First-principles data

HSE06 hybrid DFT predicts that the (10-10) surface of Sc2Zn3Al [P63/mmc] (4.5 Å film) (remark: doubtful: it includes the strain energy of another functional's geometry) has a surface energy of 1.37 J/m².